Computed values

formula	space group	case	theory	result
V4AgGaC2	P-6m2	-	PBEsol+DMFT	maximum PM-phase persistent d-shell moment 0.156 Bohr magnetons; maximum instantaneous local moment of a d shell 1.812 Bohr magnetons
Mg14CrGa	P-6m2	neutral Ga_i center, supercell of 32 atoms	PBEsol+DMFT	maximum PM-phase persistent d-shell moment 4.047 Bohr magnetons; maximum instantaneous local moment of a d shell 4.144 Bohr magnetons
Ni4ZnAl	C2/m	(100) surface, 7.6 Å film	PBEsol+DMFT	maximum PM-phase persistent d-shell moment 0.220 Bohr magnetons; maximum instantaneous local moment of a d shell 0.997 Bohr magnetons; quasiparticle mass renormalisation 1.782
Ti3VTe8	R-3m	-	PBEsol+DMFT	maximum PM-phase persistent d-shell moment 1.732 Bohr magnetons; maximum instantaneous local moment of a d shell 2.414 Bohr magnetons